Computed values

zirconium(IV) molybdate (C2/m); r²SCAN+rVV10; bulk modulus 31 GPa; vs experimental value: bulk modulus = 19.1 GPa (δ)
ordered Mg0.5Hg0.5O (R-3m); r²SCAN with independent particles and HSE06's gap, at long wavelengths; long-wavelength birefringence in the independent-particle approximation 0.366; n(0) (IPA) 2.22
ZrZnAs2 (zirconium zinc arsenide) (P3m1); HSE06; magnetic moment per atom 0.00 μB per atom
bismuthinite (Bi2S3) (Pnma), carriers: electrons; HSE06; smallest HSE06 direct gap between the first and second conduction bands near the band edge 0.23 eV; HSE06 minimum same-k energy spacing from the lowest conduction band to the next near the conduction band minimum (up to 5 eV) 0.23 eV; mean conduction-band effective mass parallel to the layers from HSE06 0.73 m_e
LiTlTe2 (lithium thallium telluride) (I-42d); r²SCAN; volume 34.5 Å^3/atom
MgV2F6 (magnesium vanadium fluoride) (C2/m); r²SCAN; maximum atomic magnetic moment μ_max 2.25 μB; saturation magnetic polarisation Js 0.00 T; E(lowest non-FM order) − E(FM) -26 meV per magnetic atom
Zn4Al13O22(NO2)2F (P-1); HSE06; computed energy gap 3.04 eV
PaNi2Ge2 (protactinium nickel germanide) (I4/mmm); GGA-PBEsol; volumetric mass density 10.55 g/cm3; electronic DOS g(EF) 0.57 per eV per atom